Ru4Ir in R-3m, neutral vacant iridium site, 35-atom host supercell; PBEsol; density of states N(E) averaged over approximately EF ± 0.4 eV 1.039 states/eV per atom
NbC in P63/mmc, neutral vacant niobium site (site 1 of 2), 48-atom host supercell; r²SCAN; density of states N(E) averaged over approximately EF ± 0.4 eV 0.327 states/eV per atom
HfTiF6 in Fm-3m, substitutional lutetium on the hafnium site, 1 in every 4 substituted; TM; density of states N(E) averaged over approximately EF ± 0.4 eV 0.379 states/eV per atom; spin polarisation near the Fermi level 98.89 %; net spin magnetisation per cell 6.999 μB; maximum spin magnetic moment on a single atom 1.548 μB
full-Heusler MnFe2Si; HSE03 (remark: doubtful: the result may owe much to the strain of another method's geometry); density of states N(E) averaged over approximately EF ± 0.4 eV 0.680 states/eV per atom; spin polarisation near the Fermi level -52.66 %; maximum spin magnetic moment on a single atom 2.929 μB
Sc2CoAl4Ge2 in I4/mmm, substitutional indium on the germanium site, 1 in every 8 substituted; r2SCAN+rVV10; density of states N(E) averaged over approximately EF ± 0.4 eV 0.287 states/eV per atom
Nb3Si2 in P4/mbm; vdW-DF3-opt1; density of states N(E) averaged over approximately EF ± 0.4 eV 0.596 states/eV per atom
B2 TiRu in Pm-3m, substitutional silver on the titanium site, 1 in every 16 substituted; HISS; density of states N(E) averaged over approximately EF ± 0.4 eV 0.246 states/eV per atom
Ti2Mo8Ge3Si3 in P1, neutral Si vacancy (site 2 of 2), 32-atom cell; r²SCAN; density of states N(E) averaged over approximately EF ± 0.4 eV 0.531 states/eV per atom